{"compound": "Nb2Se3", "space_group": "P21/m", "system": "-1.5% biaxial strain in the (001) plane", "method": "r²SCAN", "longest Nb–X distance (X = first-shell neighbor) [Å]": 2.962, "ε_⊥ (normal to the (001) plane) [%]": 1.117}
{"compound": "orthorhombic Nb3CrN4", "space_group": "#44", "system": "at 12 GPa", "method": "PBEsol", "longest Nb–X distance (X = first-shell neighbor) [Å]": 2.224, "(V − V_0)/V_0 [%]": -3.273}
{"compound": "orthorhombic Li2TaNbO6", "space_group": "#38", "system": "+0.75% biaxial strain in the (100) plane", "method": "PBEsol", "longest Nb–X distance (X = first-shell neighbor) [Å]": 1.976, "ε_⊥ (normal to the (100) plane) [%]": -0.371}
{"compound": "Ta3NbWMo3", "space_group": "Cmm2", "system": "+1% biaxial strain in the (001) plane", "method": "PBE", "longest Nb–X distance (X = first-shell neighbor) [Å]": 2.853, "ε_⊥ (normal to the (001) plane) [%]": -0.994}
{"compound": "orthorhombic Nb2TaGeO8", "space_group": "#25", "system": "at 2 GPa", "method": "PBEsol", "longest Nb–X distance (X = first-shell neighbor) [Å]": 2.340, "(V − V_0)/V_0 [%]": -1.443}
{"compound": "monoclinic NbW3S4Se4", "space_group": "#6", "system": "+1.5% uniaxial strain along [010]", "method": "r2SCAN+D3(BJ)", "longest Nb–X distance (X = first-shell neighbor) [Å]": 2.584, "average lateral strain [%]": -0.286}
{"compound": "monoclinic Li2Nb4O11", "space_group": "#12", "system": "at 6 GPa", "method": "PBE+D3(BJ)", "longest Nb–X distance (X = first-shell neighbor) [Å]": 2.087, "(V − V_0)/V_0 [%]": -8.761}
{"compound": "monoclinic LaYNb2O8", "space_group": "#3", "system": "+1.5% biaxial strain in the (100) plane, other dimensions held", "method": "r²SCAN", "remark": "doubtful: the result may have an error that comes from the set-up or the analysis", "longest Nb–X distance (X = first-shell neighbor) [Å]": 2.293}
{"compound": "monoclinic NbPtS4", "space_group": "#10", "system": "at 1 GPa", "method": "PBE+D3(BJ)", "longest Nb–X distance (X = first-shell neighbor) [Å]": 2.482, "(V − V_0)/V_0 [%]": -2.353}
{"compound": "orthorhombic HfZrNb2O8", "space_group": "#25", "system": "-1% biaxial strain in the (001) plane", "method": "PBEsol", "longest Nb–X distance (X = first-shell neighbor) [Å]": 2.392, "ε_⊥ (normal to the (001) plane) [%]": 0.666}
{"compound": "orthorhombic VNbS4", "space_group": "#65", "system": "at 8 GPa", "method": "PBEsol", "longest Nb–X distance (X = first-shell neighbor) [Å]": 2.416, "(V − V_0)/V_0 [%]": -5.940}
{"compound": "orthorhombic Ti2Nb2CoRu3", "space_group": "#69", "system": "-0.75% biaxial strain in the (100) plane", "method": "PBEsol", "remark": "doubtful", "longest Nb–X distance (X = first-shell neighbor) [Å]": 2.664, "ε_⊥ (normal to the (100) plane) [%]": 1.047}
{"compound": "Ta2Nb2TiC5", "space_group": "Cm", "system": "-1.2% biaxial strain in the (010) plane", "method": "PBE", "longest Nb–X distance (X = first-shell neighbor) [Å]": 2.259, "ε_⊥ (normal to the (010) plane) [%]": 0.701}
{"compound": "orthorhombic NbVO5", "space_group": "#31", "system": "-3% uniaxial strain along [010]", "method": "r²SCAN", "longest Nb–X distance (X = first-shell neighbor) [Å]": 1.944, "average lateral strain [%]": 0.536}
{"compound": "ZrNb3Si2Ge2", "space_group": "Pmm2", "system": "+0.8% biaxial strain in the (001) plane", "method": "PBEsol", "longest Nb–X distance (X = first-shell neighbor) [Å]": 3.195, "ε_⊥ (normal to the (001) plane) [%]": -0.869}
{"compound": "NbWGeSi3", "space_group": "Amm2", "system": "+3.6% biaxial strain in the (100) plane", "method": "PBEsol", "longest Nb–X distance (X = first-shell neighbor) [Å]": 2.799, "ε_⊥ (normal to the (100) plane) [%]": -1.056}
{"compound": "monoclinic LaNbS4", "space_group": "#8", "system": "at 1 GPa", "method": "PBE+D3(BJ)", "longest Nb–X distance (X = first-shell neighbor) [Å]": 2.562, "(V − V_0)/V_0 [%]": -2.841}
{"compound": "TaNbW2O8", "space_group": "Pm", "system": "+2% uniaxial strain along [001]", "method": "r²SCAN", "longest Nb–X distance (X = first-shell neighbor) [Å]": 2.078, "average lateral strain [%]": -0.818}
{"compound": "monoclinic TaNbP2", "space_group": "#8", "system": "at 6 GPa", "method": "PBE", "longest Nb–X distance (X = first-shell neighbor) [Å]": 2.521, "(V − V_0)/V_0 [%]": -2.838}
{"compound": "orthorhombic NbReB", "space_group": "#69", "system": "+3% uniaxial strain along [001]", "method": "PBE", "longest Nb–X distance (X = first-shell neighbor) [Å]": 3.087, "average lateral strain [%]": -0.798}
{"compound": "orthorhombic NbRh", "space_group": "#51", "system": "-2% uniaxial strain along [010]", "method": "r²SCAN", "longest Nb–X distance (X = first-shell neighbor) [Å]": 3.012, "average lateral strain [%]": 0.538}
{"compound": "monoclinic NbWRu2O8", "space_group": "#10", "system": "+0.8% biaxial strain in the (100) plane", "method": "PBE", "longest Nb–X distance (X = first-shell neighbor) [Å]": 2.013, "ε_⊥ (normal to the (100) plane) [%]": -1.155}
{"compound": "orthorhombic Pb2BiNbO6", "space_group": "#38", "system": "-1% uniaxial strain along [001]", "method": "PBE", "longest Nb–X distance (X = first-shell neighbor) [Å]": 1.924, "average lateral strain [%]": 0.170}
{"compound": "monoclinic Nb2W5", "space_group": "#12", "system": "+2% uniaxial strain along [100]", "method": "PBEsol", "longest Nb–X distance (X = first-shell neighbor) [Å]": 2.822, "average lateral strain [%]": -0.626}